Calculated properties

* MgHgTe2 (R3m): a calculation of effective masses (r2SCAN on HSE06's structure, without spin-orbit coupling) energy separation between the VBM and the opposite-spin valence band edge 0.00 eV